First-principles data

crystal; case; theory; remark; result
HF2⁻-induced rupture of the Si–Si bond in the model SiGe cluster SiH(GeH3)2-SiH3 in water; 3 further explicit waters, etchant at 1 mol/L, associative path; PBE0-D3(BJ)/SMD//B3LYP-D4; this method missed its lab check; "Gibbs energy barrier at 25 °C (largest rise from the reactants or any minimum reached first) 126.5 kJ/mol; log10 of the Eyring rate per bond in s⁻¹ (25 °C, 1 mol/L of etchant) -9.4"
aqueous-phase scission of the tungsten–oxygen bond in WO2(OH)-OWO2OH (a molecular model for WO3) by H2SO4; 3 further explicit waters, etchant at 1 mol/L, its parts already together, an alternative to the lowest path found, a path on which the metal first binds the new group; ωB97M-V/SMD//B3LYP-D4; "this method missed its lab check; rough, as a constrained structure stands in for a saddle; the metal has fewer neighbors than in many solids, so may react far more easily than its film; the metal may hold too few waters; ωB97M-V's barriers on metals are below measured ones; forms with a further bridge, which can be much lower, were left out"; Gibbs energy barrier at 25 °C (largest rise from the reactants or any minimum reached first) 57.9 kJ/mol
breaking of the In-N bond in a cluster model of InN, In(OH)2(H2O)-NHIn(OH)2(H2O), by HF with H3O⁺ participation in the aqueous phase; 3 further explicit waters, etchant at 1 mol/L, its parts already together, a path on which the metal first binds the new group; LC-ωPBE-D3(BJ)/SMD//B3LYP-D4; "this method missed its lab check; the metal has fewer neighbors than in many solids, so may react far more easily than its film; the metal may hold too few waters; ωB97M-V's barriers on metals are below measured ones; forms with a further bridge, which can be much lower, were left out"; "Gibbs energy barrier at 25 °C (largest rise from the reactants or any minimum reached first) 69.7 kJ/mol; log10 of the Eyring rate per bond in s⁻¹ (25 °C, 1 mol/L of preassociated etchant) 0.6"
oxidative reaction between the HO2⁻ ion and the Si–H bond of Si(GeH3)(OH)2–H (model cluster for SiGe) in aqueous medium; 3 further explicit waters, etchant at 1 mol/L, multistep oxidation; r2SCAN-D4/SMD//B3LYP-D4; this method missed its lab check; "Gibbs energy barrier at 25 °C (largest rise from the reactants or any minimum reached first) 32.5 kJ/mol; log10 of the Eyring rate per bond in s⁻¹ (25 °C, 1 mol/L of etchant) 7.1"
cleavage of the Zr–O bond by aqueous HF2⁻ in the ZrF3-OZr(OH)3 cluster model of ZrO2; 3 further explicit waters, etchant at 1 mol/L, a path on which the metal first binds the new group; r2SCAN-D4/SMD//B3LYP-D4; "this method missed its lab check; the metal has fewer neighbors than in many solids, so may react far more easily than its film; the metal may hold too few waters; ωB97M-V's barriers on metals are below measured ones; forms with a further bridge, which can be much lower, were left out"; "Gibbs energy barrier at 25 °C (largest rise from the reactants or any minimum reached first) 45.6 kJ/mol; log10 of the Eyring rate per bond in s⁻¹ (25 °C, 1 mol/L of etchant) 4.8"
breaking of the Si–O bond in the SiO2 model compound Si(OSiH3)2(OH)-OSiH3 by the HO2⁻ ion (its O–O bond remaining unbroken) under aqueous conditions; 3 further explicit waters, etchant at 1 mol/L, associative path; r2SCAN-D4/SMD//B3LYP-D4; this method missed its lab check; "Gibbs energy barrier at 25 °C (largest rise from the reactants or any minimum reached first) 63.0 kJ/mol; log10 of the Eyring rate per bond in s⁻¹ (25 °C, 1 mol/L of etchant) 1.7"
splitting of the germanium–hydrogen bond of GeH(SiH3)(OH)–H (a cluster mimicking SiGe) by HF dissolved in water; 3 further explicit waters, etchant at 1 mol/L, an alternative to the lowest path found, direct path with no adduct; ωB97M-V/C-PCM//B3LYP-D4; "this method missed its lab check; ωB97M-V's barriers for Ge and SiGe are far above those from measured etch rates"; Gibbs energy barrier at 25 °C (largest rise from the reactants or any minimum reached first) 130.5 kJ/mol
aqueous-phase scission of the germanium–tellurium bond in GeH2(OH)-TeGeH3 (a molecular model for GeTe) by HF; 3 further explicit waters, etchant at 1 mol/L, an alternative to the lowest path found, associative path; r2SCAN-D4/SMD//B3LYP-D4; this method missed its lab check; Gibbs energy barrier at 25 °C (largest rise from the reactants or any minimum reached first) 56.8 kJ/mol